| formula | space group | case | functional | remark | result | lab value |
|---|---|---|---|---|---|---|
| hexagonal Ti3Ir2Ge3 | P-62m | Al_Ge, site fraction 1/9 | HSE06 hybrid DFT | - | energy of substitution -0.01 eV | - |
| rhombohedral CoPd5 | R32 | Cu_Co, site fraction 1/4 | HSE06 hybrid DFT | - | average DOS within approximately ±0.4 eV of the Fermi level 0.629 states/eV per atom; spin polarisation in the vicinity of the Fermi level -54.37 %; M_tot per cell 12.85 Bohr magnetons; max. atomic spin moment ms 2.632 Bohr magnetons | - |
| TiAu3Zn2 | P4/mmm | Mg substituting for Zn, 1 in 8 | DFT (PBEsol) | doubtful | M_tot per cell 3.078 Bohr magnetons | - |
| trigonal FrLi3S2 | P-3m1 | - | DFT (PBEsol) | - | median photon energy of the optical transitions 5.662 eV | - |
| rhombohedral Pb3SnS4 (10-10) surface | R-3m | thickness t = 6.0 Å | TM | doubtful: it includes the strain energy of another functional's geometry | specific surface energy 0.46 J/m² | - |
| Zr3AlC2 MAX phase | - | Ru_Al, site fraction 1/6 | r2SCAN-L | - | average DOS within approximately ±0.4 eV of the Fermi level 0.359 states/eV per atom | - |
| Fe2Si | P-62m | - | r2SCAN meta-GGA | - | lattice constant a 6.335 Å; cell length c 2.988 Å; ρ_calc 6.705 g cm⁻³; mean distance to the closest neighbouring atom 2.346 Å; shortest nearest-neighbor distance 2.262 Å | Fe2Si (phase not stated): density 7 g/cm³ |
| monoclinic Be4HfZr | C2/m | - | OFR2 | - | calculated energy band gap 0.00 eV | - |
| tetragonal Au2SeSO8 | P-4 | - | r2SCAN meta-GGA | - | V/N 14.0 Å³ per atom | - |
| tetragonal LiCaUF8 | I-4 | neutral H_i, 33-atom simulation cell | r2SCAN meta-GGA | - | calculated widest DOS gap near the Fermi level EF 2.569 eV; calculated ε(lowest unoccupied) − ε(highest occupied) 0.000 eV | - |
| cubic Ti2CoCu | Fm-3m | - | r2SCAN meta-GGA | - | average DOS within approximately ±0.2 eV of the Fermi level 1.040 states/eV per atom; average Fermi velocity 2.607 10⁵ m/s | - |
| HfZr2Rh2NiAl3 | Amm2 | (010) surface, 18.2 Å film | r2SCAN+rVV10 | - | workfunction 3.84 eV | - |
| Ti3InN | Pm-3m | Ge substituting for In, 1 in 8 | r2SCAN meta-GGA | - | lattice constant a 4.169 Å; average nearest-neighbor distance at the 12-coordinate dopant site 2.821 Å; volume change per atom -0.867 % | - |
| BaIr2BP | I4mm | neutral Ir vacancy, 25-atom cell, from the pure elements | r2SCAN+SOC | doubtful: it includes the strain energy of another functional's geometry | E_f 2.25 eV | - |
| trigonal MgYNi2Si2 (11-20) surface | P-3m1 | thickness t = 6.0 Å | BLYP | - | workfunction 3.45 eV | - |
| tetragonal HfZr3NbN5 (110) surface | I4mm | thickness t = 4.5 Å | DFT (PBEsol) | - | workfunction 2.78 eV | - |